First-principles data

| Formula | Functional | Remark | Result |
|---|---|---|---|
| hexagonal Mg(0001) on thortveitite-type In₂Si₂O₇(110) | r2SCAN+rVV10 | this method failed a lab check: work of separation | work per unit area to separate the interface into two free surfaces 1.81 J/m2 |
| I4/mcm Mo5Ge3(110) on Pnma Cr3C(010) | r2SCAN+rVV10 | - | work per unit area to separate the interface into two free surfaces 5.45 J/m2; minimum interfacial distance 2.32 Å; work function difference (Mo₅Ge₃ minus Cr₃C) -0.278 eV |
| cubic BP(110) on tetragonal Ca₄Sb₂O(001) | r2SCAN+rVV10 | - | work per unit area to separate the interface into two free surfaces 0.882 J/m2; minimum interfacial distance 2.66 Å; interface dipole 2.24 eV |
| cubic Y₂Ti₂O₇(100) on orthorhombic Ag₂BaSnSe₄(001) | r2SCAN+rVV10 | - | work per unit area to separate the interface into two free surfaces 0.776 J/m2; minimum interfacial distance 2.57 Å; interface dipole -0.391 eV |
| wurtz-stannite Cu₂CdSiS₄(010) on rock-salt NaI(110), fit 3 | r2SCAN+rVV10 | - | work per unit area to separate the interface into two free surfaces 0.425 J/m2; minimum interfacial distance 2.74 Å; interface dipole 0.585 eV |
| P-1 Ca2V2O7(001) on P63/mmc MoSe2(0001) | r2SCAN+rVV10 | - | work per unit area to separate the interface into two free surfaces 0.353 J/m2; minimum interfacial distance 2.92 Å; interface dipole -0.00284 eV |
| fcc Cu(111) on tetragonal MgF₂(110) | r2SCAN+rVV10 | this method failed a lab check: work of separation | work per unit area to separate the interface into two free surfaces 0.558 J/m2 |
| film of TiAl(101) on HfO₂(101) (tetragonal zirconia type) | r2SCAN+rVV10 | this method failed a lab check: a work of adhesion's change between two substrates | reversible work per unit area to separate the interface into two free surfaces 1.62 J/m2; metal–substrate work of adhesion W_a (not exceeding 2σ_metal) 1.62 J/m2; Young's contact angle 102 ° |
| Pm-3m FeCo(110) on F-43m InP(110) | r2SCAN+rVV10 | this method failed a lab check: work of separation | work per unit area to separate the interface into two free surfaces 2.24 J/m2 |
| tetragonal Sr₂TiO₄(001) on monoclinic HfSe₃(001) | r2SCAN+rVV10 | - | work per unit area to separate the interface into two free surfaces 0.376 J/m2; minimum interfacial distance 3.28 Å; interface dipole -0.560 eV |
| fcc Au(110) on pyrochlore Gd₂Ti₂O₇(110) | r2SCAN+rVV10 | this method failed a lab check: work of separation | work per unit area to separate the interface into two free surfaces 0.704 J/m2 |
| tetragonal Sn(100) on NaCl-type ThGe(100) | r2SCAN+rVV10 | - | work per unit area to separate the interface into two free surfaces 1.42 J/m2; minimum interfacial distance 3.24 Å; work function difference (Sn minus ThGe) 0.156 eV |
| L12 VIr₃(110) on A15 Cr₃Si(110) | r2SCAN+rVV10 | - | work per unit area to separate the interface into two free surfaces 7.07 J/m2; minimum interfacial distance 2.41 Å; work function difference (VIr₃ minus Cr₃Si) 0.718 eV |
| R-3m CaCN2(01-12) on F-43m CdSe(110) | r2SCAN+rVV10 | - | work per unit area to separate the interface into two free surfaces 0.408 J/m2; minimum interfacial distance 2.35 Å; interface dipole -0.789 eV |
| rhombohedral KYS₂(101̄1) on cubic Si(100) | r2SCAN+rVV10 | - | work per unit area to separate the interface into two free surfaces 1.05 J/m2; minimum interfacial distance 2.22 Å; interface dipole -2.10 eV |
| hexagonal La(0001) on trigonal CaMg₂Bi₂(0001) | r2SCAN+rVV10 | this method failed a lab check: work of separation | work per unit area to separate the interface into two free surfaces 1.51 J/m2 |
| Im-3m Na(110) on Fm-3m AcH2(111) | r2SCAN+rVV10 | - | work per unit area to separate the interface into two free surfaces 0.568 J/m2; minimum interfacial distance 2.45 Å; work function difference (Na minus AcH₂) 0.577 eV |
| chalcopyrite CaGeN₂(001) on cubic SrTiO₃(100) | r2SCAN+rVV10 | - | work per unit area to separate the interface into two free surfaces 2.30 J/m2; minimum interfacial distance 1.79 Å; interface dipole 0.0872 eV |
| antiperovskite K₃AuO(110) on cubic Si(110) | r2SCAN+rVV10 | - | work per unit area to separate the interface into two free surfaces 1.75 J/m2; minimum interfacial distance 1.64 Å; interface dipole -3.79 eV |
| film of Ir(111) on orthorhombic perovskite-structured YAlO₃(100) | r2SCAN+rVV10 | this method failed a lab check: a work of adhesion's change between two substrates | reversible work per unit area to separate the interface into two free surfaces 1.44 J/m2; metal–substrate work of adhesion W_a (not exceeding 2σ_metal) 1.44 J/m2; Young's contact angle 120 ° |
| tetragonal MgF₂(110) on antifluorite Mg₂Si(110) | r2SCAN+rVV10 | - | work per unit area to separate the interface into two free surfaces 1.02 J/m2; minimum interfacial distance 2.22 Å; interface dipole 0.173 eV |
| P-3m1 Sm2O2Se(01-11) on Pm-3m SrTiO3(100) | r2SCAN+rVV10 | - | work per unit area to separate the interface into two free surfaces 1.48 J/m2; minimum interfacial distance 1.98 Å; interface dipole -0.302 eV |
| monoclinic GeS₂(001) on trigonal AgScSe₂(101̄0) | r2SCAN+rVV10 | - | work per unit area to separate the interface into two free surfaces 0.205 J/m2; minimum interfacial distance 3.22 Å; interface dipole -0.397 eV |
| C49 ZrSi₂(010) on tetragonal Ba₃In₂O₆(001) | r2SCAN+rVV10 | this method failed a lab check: work of separation | work per unit area to separate the interface into two free surfaces 1.73 J/m2 |
| Pm-3m ScPd3(110) on Fd-3m ZnAl2O4(110) | r2SCAN+rVV10 | this method failed a lab check: work of separation | work per unit area to separate the interface into two free surfaces 2.26 J/m2 |
| Pm-3m PbTiO3(100) on C2/m AlNbO4(001) | r2SCAN+rVV10 | - | work per unit area to separate the interface into two free surfaces 1.76 J/m2; minimum interfacial distance 1.96 Å; interface dipole -0.699 eV |
| cubic LaTe(100) on orthorhombic PbCl₂(100) | r2SCAN+rVV10 | this method failed a lab check: work of separation | work per unit area to separate the interface into two free surfaces 0.812 J/m2 |
| orthorhombic Ag₂SeO₄(001) on cubic Si(111) | r2SCAN+rVV10 | - | work per unit area to separate the interface into two free surfaces 2.93 J/m2; minimum interfacial distance 1.61 Å; interface dipole 0.738 eV |
| I41/amd ThSiO4(110) on Pmn21 Cu2MgSiS4(110) | r2SCAN+rVV10 | - | work per unit area to separate the interface into two free surfaces 0.949 J/m2; minimum interfacial distance 1.98 Å; interface dipole -0.540 eV |
| hexagonal VB₂(101̄2) on chalcopyrite AgAlTe₂(110) | r2SCAN+rVV10 | this method failed a lab check: work of separation | work per unit area to separate the interface into two free surfaces 1.96 J/m2 |
| Im-3m Li(110) on P63/mmc MnAs(10-10) | r2SCAN+rVV10 | - | work per unit area to separate the interface into two free surfaces 1.89 J/m2; minimum interfacial distance 2.50 Å; work function difference (Li minus MnAs) -1.61 eV |
| monoclinic Ta₂O₅(110) on cubic BaO(100) | r2SCAN+rVV10 | - | work per unit area to separate the interface into two free surfaces 1.61 J/m2; minimum interfacial distance 1.92 Å; interface dipole 2.54 eV |